First-principles data

aqueous [WO4]²⁻, tetrahedral, singlet
functional: B3LYP-D4/C-PCM with no outer waters
highest normal-mode frequency (harmonic): 911 cm⁻¹

[Si(C3H2O4)(C3H3O4)(OH)(H2O)2]⁰(aq), octahedral, singlet, ligand bound by 3 carboxyl O, protonated at carboxyl O; ligand, in any protonation state: malonate
functional: B3LYP-D4/C-PCM with no outer waters
highest normal-mode frequency (harmonic): 3831 cm⁻¹

aqueous [Sr(H3SiO4)(H2O)6]⁺, distorted dodecahedral, singlet, ligand bound by 1 O and 1 OH, protonated at O ×2 and coordinated O; ligand, in any protonation state: silicate
functional: B3LYP-D4/C-PCM with no outer waters
highest normal-mode frequency (harmonic): 3855 cm⁻¹

aqueous [Ga(SO3)(H2O)5]⁺, octahedral, singlet, ligand bound by 1 O; ligand, in any protonation state: sulfite
functional: B3LYP-D4/C-PCM with no outer waters
highest normal-mode frequency (harmonic): 3796 cm⁻¹

aqueous [TiO(C2H2O4)(H2O)4]²⁺, distorted octahedral, singlet, ligand bound by 1 carboxyl O, protonated at carboxyl O ×2; ligand, in any protonation state: oxalate
functional: B3LYP-D4/C-PCM with no outer waters
highest normal-mode frequency (harmonic): 3801 cm⁻¹

[TeO(OH)2(H2O)]⁰(aq), seesaw geometry, singlet state
functional: B3LYP-D4/C-PCM with no outer waters
highest normal-mode frequency (harmonic): 3828 cm⁻¹

monocation [CdCl(H2O)5]⁺ in water solution, octahedral, S = 0
functional: B3LYP-D4/C-PCM with no outer waters
highest normal-mode frequency (harmonic): 3829 cm⁻¹

[Fe(C2H8N2)(OH)(H2O)3]²⁺(aq), octahedral, sextet, ligand bound by 2 amine N; ligand, in any protonation state: ethylenediamine
functional: B3LYP-D4/C-PCM with no outer waters
highest normal-mode frequency (harmonic): 3821 cm⁻¹

C3H10N2(aq), singlet; ligand, in any protonation state: 1,3-diaminopropane
functional: B3LYP-D4/C-PCM with no outer waters
highest normal-mode frequency (harmonic): 3552 cm⁻¹

aqueous [Cu(C3H2O4)(OH)]²⁻, T-shaped, singlet, ligand bound by 2 carboxyl O; ligand, in any protonation state: malonate
functional: B3LYP-D4/C-PCM with no outer waters
highest normal-mode frequency (harmonic): 3809 cm⁻¹

aqueous [GeCl4], tetrahedral, singlet
functional: B3LYP-D4/C-PCM with no outer waters
highest normal-mode frequency (harmonic): 427 cm⁻¹

aqueous species Ir(NH3)4(H2O)2³⁺, octahedral, S = 0
functional: B3LYP-D4/C-PCM with no outer waters
highest normal-mode frequency (harmonic): 3781 cm⁻¹

[Pt(C3H4N2)(H2O)3]²⁺(aq), square planar, singlet, ligand bound by 1 ring N, protonated at ring N; ligand, in any protonation state: imidazole
functional: B3LYP-D4/C-PCM with no outer waters
highest normal-mode frequency (harmonic): 3770 cm⁻¹

Ge(HPO4)(OH)3⁻ (aq), tetrahedral, singlet, ligand bound by 1 phosphoryl O, protonated at phosphoryl O; ligand, in any protonation state: phosphate
functional: B3LYP-D4/C-PCM with no outer waters
highest normal-mode frequency (harmonic): 3771 cm⁻¹

[SnF3(OH)(H2O)2]⁰(aq), octahedral, S = 0
functional: B3LYP-D4/C-PCM with no outer waters
highest normal-mode frequency (harmonic): 3781 cm⁻¹

monocation [Al(C2H3O2)(OH)(H2O)4]⁺ in water solution, octahedral, singlet, ligand bound by 1 carboxyl O; ligand, in any protonation state: acetate
functional: B3LYP-D4/C-PCM with no outer waters
highest normal-mode frequency (harmonic): 3855 cm⁻¹